Simulation summary

| compound | space group | case | lab value | method | remark | net magnetic moment μ [μ_B/atom] |
|---|---|---|---|---|---|---|
| AgCoNi | P3m1 | -2.25% [0001] uniaxial strain | - | vdW-DF | doubtful | 0.00 |
| Ni | Im-3m | - | Ni (bcc, Im-3m): saturation moment per atom 0.52 μB (film, grown on GaAs(100), thickness up to 3.5 nm) | rSCAN | - | 0.66 |
| ScBi2FeO6 | C2/m | - | - | vdW-DF-cx | - | 0.25 |
| Se₆SnTiV | P3m1 | - | - | DFT (PBE) | - | 0.12 |